Simulation summary

compound	space group	system	functional	A_iso(¹³C) [MHz]	dipolar ¹³C hyperfine coupling constant T (A∥ = a_iso + 2T) [MHz]	spin-up minus spin-down electron count in the atom's Voronoi cell [electrons]
3C-SiC	F-43m	N on C's site next to a vacancy of C, 3C polytype, charge 0, spin 1/2, about Cs symmetry, nucleus: C with 4 Si at 1.87 to 1.89 Å, 1.87 Å from the atom with the most spin, mean of 2 alike	DD-PBE0 on HSE06 geometries	13.1	2.24	0.021